Computed values

We ran HSE06 on r²SCAN geometries on an O atom (bonded to 2 Ga and 2 Zn at 1.83 to 2.25 Å) in amorphous gallium-zinc oxide (2:1 Ga:Zn) (quenched, defect-free, sample ID 7) (remark: such values missed their lab check; a learned potential made the glass) and found that its oxygen-17 quadrupolar coupling C_Q is 3.69 MHz.
When an O atom (bonded to 2 In and 1 Ga; 3.79 Å from the defect) at interstitial H (charge -1; as H on metal; nearest metals Ga at 1.5 Å, Ga at 2.2 Å, Ga at 2.6 Å, Ga at 3.2 Å and Ga at 3.3 Å) in amorphous indium-gallium oxide (1:5 In:Ga) is calculated with r2SCAN (remark: such values missed their lab check; a learned potential made the glass; usually not the lowest form at this charge; the sign means little, as η is near 1), the oxygen-17 quadrupolar coupling C_Q is -3.86 MHz and the asymmetry η_Q of the quadrupole coupling tensor is 0.95.
We ran LAK on r²SCAN geometries on an O atom (bonded to 1 In, 1 Ga and 2 Zn; 2.68 Å from the defect) at an O vacancy holding one H (charge -1; as H on metal; the missing O was bonded to 3 In and 1 Zn; nearest metals In at 2.1 Å, Zn at 2.3 Å, In at 2.4 Å, In at 2.4 Å and In at 3.1 Å) in amorphous In-Ga-Zn oxide (In:Ga:Zn = 1:3:6) (remark: such values missed their lab check; a learned potential made the glass; it may ionize in a larger cell; metals trap two of the electrons, and in HSE06 such forms are almost never as stable as charge +1) and found that its oxygen-17 quadrupolar coupling C_Q is -1.47 MHz.
When an O atom (bonded to 3 In and 1 Zn; 3.31 Å from the defect) at interstitial H (charge -1; as H on metal; nearest metals Ga at 1.8 Å, In at 1.9 Å, Zn at 3.0 Å, In at 3.4 Å and In at 3.4 Å) in a-InGaZnO (In:Ga:Zn = 3:1:1) is calculated with r2SCAN (remark: such values missed their lab check; a learned potential made the glass; usually not the lowest form at this charge), the oxygen-17 quadrupolar coupling C_Q is -1.99 MHz and the asymmetry η_Q of the quadrupole coupling tensor is 0.13.
We ran HSE06 on r²SCAN geometries on an O atom (bonded to 2 In and 2 Zn; 2.86 Å from the defect) at an O vacancy holding one H (charge +1; as H on metal; the missing O was bonded to 1 In and 2 Zn; nearest metals Zn at 1.8 Å, Zn at 1.9 Å, In at 2.0 Å, In at 3.2 Å and In at 3.7 Å) in amorphous indium-zinc oxide (5:1 In:Zn) (remark: such values missed their lab check; a learned potential made the glass) and found that its oxygen-17 quadrupolar coupling C_Q is 3.00 MHz.
When an O atom (bonded to 1 In and 2 Zn; 2.89 Å from the defect) at interstitial H (charge +1; as a hydroxyl; nearest metals In at 2.5 Å, In at 2.6 Å, In at 2.7 Å, Ga at 2.7 Å and Zn at 3.0 Å) in amorphous In-Ga-Zn oxide (In:Ga:Zn = 5:1:6) is calculated with r2SCAN (remark: such values missed their lab check; a learned potential made the glass), the oxygen-17 quadrupolar coupling C_Q is 4.62 MHz and the asymmetry η_Q of the quadrupole coupling tensor is 0.53.
We ran LAK on r²SCAN geometries on an O atom (bonded to 4 Zn; 2.84 Å from the defect) at interstitial H (charge +1; as a hydroxyl; nearest metals Zn at 2.4 Å, Zn at 2.4 Å, Zn at 2.5 Å, Zn at 2.6 Å and Zn at 2.7 Å) in amorphous indium-zinc oxide (1:5 In:Zn) (remark: such values missed their lab check; a learned potential made the glass; includes a lasting rearrangement of the glass) and found that its oxygen-17 quadrupolar coupling C_Q is 2.09 MHz.
We ran r2SCAN on an O atom (bonded to 3 Ga and 1 Zn; 2.95 Å from the defect) at an O vacancy (charge 0; the missing O was bonded to 1 In, 2 Ga and 1 Zn; nearest metals Ga at 1.5 Å, Zn at 1.8 Å, In at 2.3 Å, Ga at 2.8 Å and Zn at 3.1 Å) in amorphous In-Ga-Zn oxide (In:Ga:Zn = 1:4:1) (remark: such values missed their lab check; a learned potential made the glass) and found that its oxygen-17 quadrupolar coupling C_Q is -3.51 MHz and its asymmetry η_Q of the quadrupole coupling tensor is 0.22.
When an O atom (bonded to 2 In and 2 Ga; 3.62 Å from the defect) at interstitial H (charge -1; as a hydroxyl; nearest metals Ga at 2.4 Å, Ga at 2.4 Å, Ga at 2.5 Å, Ga at 2.7 Å and In at 2.9 Å) in amorphous In-Ga oxide (In:Ga = 1:2) is calculated with r2SCAN (remark: such values missed their lab check; a learned potential made the glass; metals trap two of the electrons, and in HSE06 such forms are almost never as stable as charge +1; includes a lasting rearrangement of the glass), the oxygen-17 quadrupolar coupling C_Q is -3.09 MHz and the asymmetry η_Q of the quadrupole coupling tensor is 0.23.
We ran LAK on r²SCAN geometries on an O atom (bonded to 2 In and 2 Ga; 3.13 Å from the defect) at an O vacancy holding one H (charge -1; as H on metal; the missing O was bonded to 1 In, 1 Ga and 1 Zn; nearest metals Zn at 1.7 Å, In at 2.0 Å, Ga at 2.6 Å, Ga at 3.4 Å and Ga at 3.6 Å) in a-InGaZnO4 (cooling rate 3 K/ps) (remark: such values missed their lab check; a learned potential made the glass; metals trap two of the electrons, and in HSE06 such forms are almost never as stable as charge +1) and found that its oxygen-17 quadrupolar coupling C_Q is 2.88 MHz.
We ran r2SCAN on an O atom (bonded to 3 In and 1 Ga; 3.21 Å from the defect) at an O vacancy holding one H (charge +1; as H on metal; the missing O was bonded to 1 In and 2 Zn; nearest metals Zn at 1.9 Å, Zn at 2.0 Å, In at 2.1 Å, In at 3.3 Å and Ga at 3.4 Å) in a-InGaZnO (In:Ga:Zn = 3:1:2) (remark: such values missed their lab check; a learned potential made the glass) and found that its oxygen-17 quadrupolar coupling C_Q is 2.62 MHz and its asymmetry η_Q of the quadrupole coupling tensor is 0.87.
When an O atom (bonded to 3 Ga at 1.79 to 1.93 Å) in amorphous gallium-zinc oxide (5:1 Ga:Zn) (quenched, defect-free, sample ID 8) is calculated with HSE06 on r²SCAN geometries (remark: such values missed their lab check; a learned potential made the glass), the oxygen-17 quadrupolar coupling C_Q is 5.50 MHz.
When an O atom (bonded to 1 In and 2 Ga; 2.76 Å from the defect) at interstitial H (charge +1; as a hydroxyl; nearest metals Ga at 2.5 Å, In at 2.6 Å, Ga at 2.6 Å, In at 2.7 Å and In at 2.8 Å) in amorphous In-Ga-Zn oxide (In:Ga:Zn = 3:2:1) is calculated with HSE06 on r²SCAN geometries (remark: such values missed their lab check; a learned potential made the glass), the oxygen-17 quadrupolar coupling C_Q is 4.11 MHz.
We ran LAK on r²SCAN geometries on an O atom (bonded to 1 Ga and 2 Zn; 2.98 Å from the defect) at interstitial H (charge -1; as H on metal; nearest metals Zn at 1.7 Å, Zn at 1.7 Å, Zn at 2.8 Å, Zn at 3.1 Å and Ga at 3.2 Å) in amorphous gallium-zinc oxide (1:1 Ga:Zn) (remark: such values missed their lab check; a learned potential made the glass; usually not the lowest form at this charge; the sign means little, as η is near 1) and found that its oxygen-17 quadrupolar coupling C_Q is 4.10 MHz.
When an O atom (bonded to 3 In at 2.15 to 2.19 Å) in amorphous In-Zn oxide (In:Zn = 2:1) (defect-free, quenched sample 7) is calculated with HSE06 on r²SCAN geometries (remark: such values missed their lab check; a learned potential made the glass), the oxygen-17 quadrupolar coupling C_Q is 3.15 MHz.
We ran LAK on r²SCAN geometries on an O atom (bonded to 4 Zn; 2.34 Å from the defect) at an O vacancy holding two H (charge +2; as one H on metal and a hydroxyl; the missing O was bonded to 1 In and 3 Zn; nearest metals In at 1.9 Å, Zn at 2.2 Å, Zn at 2.2 Å, Zn at 2.3 Å and In at 3.3 Å) in amorphous indium-zinc oxide (1:3 In:Zn) (remark: such values missed their lab check; a learned potential made the glass) and found that its oxygen-17 quadrupolar coupling C_Q is -1.96 MHz.
When an O atom (bonded to 1 In and 3 Zn; 3.78 Å from the defect) at an O vacancy (charge +2; the missing O was bonded to 2 In, 1 Ga and 1 Zn; nearest metals Ga at 1.6 Å, Zn at 1.9 Å, In at 2.5 Å, In at 2.7 Å and In at 3.3 Å) in a-InGaZnO (In:Ga:Zn = 2:1:2) is calculated with HSE06 on r²SCAN geometries (remark: such values missed their lab check; a learned potential made the glass; includes a lasting rearrangement of the glass), the oxygen-17 quadrupolar coupling C_Q is 1.93 MHz.
When an O atom (bonded to 3 In and 1 Zn at 2.04 to 2.40 Å) in amorphous indium-zinc oxide (1:2 In:Zn) (quenched, defect-free, sample ID 4) is calculated with r2SCAN (remark: such values missed their lab check; a learned potential made the glass), the oxygen-17 quadrupolar coupling C_Q is 4.54 MHz and the asymmetry η_Q of the quadrupole coupling tensor is 0.49.
When an O atom (bonded to 3 In; 3.75 Å from the defect) at an O vacancy holding two H (charge 0; as two H on metals; the missing O was bonded to 4 In; nearest metals In at 2.0 Å, In at 2.2 Å, In at 2.3 Å, In at 2.4 Å and In at 3.3 Å) in amorphous In2O3 is calculated with LAK on r²SCAN geometries (remark: such values missed their lab check; a learned potential made the glass), the oxygen-17 quadrupolar coupling C_Q is 5.85 MHz.
We ran LAK on r²SCAN geometries on an O atom (bonded to 2 In, 1 Ga and 1 Zn; 3.32 Å from the defect) at interstitial H (charge +1; as a hydroxyl; nearest metals In at 2.7 Å, In at 2.8 Å, Zn at 2.8 Å, Zn at 2.8 Å and Ga at 3.1 Å) in a-InGaZnO (In:Ga:Zn = 2:1:3) (remark: such values missed their lab check; a learned potential made the glass; includes a lasting rearrangement of the glass) and found that its oxygen-17 quadrupolar coupling C_Q is -2.00 MHz.
We ran LAK on r²SCAN geometries on an O atom (bonded to 1 Ga and 2 Zn; 1.80 Å from the defect) at interstitial H (charge -1; as a hydroxyl; nearest metals Zn at 2.5 Å, Zn at 2.6 Å, Ga at 2.7 Å, In at 2.9 Å and Zn at 3.0 Å) in a-InGaZnO (In:Ga:Zn = 1:1:2) (remark: such values missed their lab check; a learned potential made the glass; metals trap two of the electrons, and in HSE06 such forms are almost never as stable as charge +1; includes a lasting rearrangement of the glass) and found that its oxygen-17 quadrupolar coupling C_Q is -3.72 MHz.
When an O atom (bonded to 1 In, 1 Ga and 1 Zn; 3.71 Å from the defect) at an O vacancy (charge 0; the missing O was bonded to 1 In, 2 Ga and 1 Zn; nearest metals In at 1.6 Å, Ga at 2.0 Å, Zn at 2.1 Å, Ga at 2.2 Å and Zn at 3.6 Å) in a-InGaZnO (In:Ga:Zn = 1:3:2) is calculated with r2SCAN (remark: such values missed their lab check; a learned potential made the glass), the oxygen-17 quadrupolar coupling C_Q is 4.06 MHz and the asymmetry η_Q of the quadrupole coupling tensor is 0.50.
When an O atom (bonded to 1 Ga and 3 Zn at 1.86 to 2.20 Å) in amorphous gallium-zinc oxide (1:5 Ga:Zn) (quenched, defect-free, sample ID 5) is calculated with HSE06 on r²SCAN geometries (remark: such values missed their lab check; a learned potential made the glass), the oxygen-17 quadrupolar coupling C_Q is -2.68 MHz.
We ran LAK on r²SCAN geometries on an O atom (bonded to 3 Ga; 3.34 Å from the defect) at an O vacancy (charge 0; the missing O was bonded to 1 In and 2 Ga; nearest metals In at 1.3 Å, Ga at 1.6 Å, In at 3.5 Å, Ga at 3.5 Å and Ga at 3.5 Å) in amorphous indium-gallium oxide (1:1 In:Ga) (remark: such values missed their lab check; a learned potential made the glass; includes a lasting rearrangement of the glass) and found that its oxygen-17 quadrupolar coupling C_Q is 4.63 MHz.